Pb3P6O6N8 [#147] by DFT-r2SCAN → Pb 6s PDOS per atom integrated over occupied states 2.0, DOS-weighted average of E − E_VBM over occupied Pb 6s states -6.17 eV, Pb 6p PDOS per atom integrated over occupied states 0.8, DOS-weighted average of E − E_VBM over occupied Pb 6p states -4.06 eV, P 3p PDOS per atom integrated over occupied states 1.3, DOS-weighted average of E − E_VBM over occupied P 3p states -6.82 eV
LaY2PuO8 [Cmmm] by DFT-r2SCAN → electron effective mass m_n* (density of states) 14 m₀, conduction band effective density of states N_c at 300 K 1.4e+21 per cm³, gap to the next-higher conduction band in the same spin channel 0.00 eV, m_h 1.0 m₀, m*_DOS,h 4.3 m₀, effective density of states in the valence band at 300 K 2.3e+20 per cm³
CsRb2PdF6 [P21/c] by DFT-r2SCAN → energy above hull (E_hull) 43 meV per atom, cohesive energy (E_coh) 3.58 eV/atom, ρ 4.24 g cm⁻³
Li2MnVF6 [#146] by r2SCAN+U → electron effective mass m_n* (density of states) 0.39 m₀, conduction band effective density of states N_c at 300 K 6.1e+18 per cm³, gap to the next-higher conduction band in the same spin channel 2.36 eV, absolute energy difference between the majority- and minority-spin conduction band edges 0.28 eV, m*_DOS,h 45 m₀, effective density of states in the valence band at 300 K 7.5e+21 per cm³
La3Pd4In7 [#12] by DFT-r2SCAN → C44 33.4 GPa, C55 25.2 GPa, C66 18.6 GPa, C15 1.6 GPa, C25 -12.2 GPa, C35 1.0 GPa
C20H24As2Cl2O4S4 [P-1] by r2SCAN+rVV10 → valence-band separation E_v1 − E_v2 0.09 eV
LaYGa [#129] by DFT-r2SCAN → total magnetic moment per atom 0.36 Bohr magnetons per atom
Cd4ZnO5 [#160] by DFT-r2SCAN → C11 136 GPa, C12 89.7 GPa, C13 93.3 GPa, C33 184 GPa, C44 12.4 GPa, C14 -9.6 GPa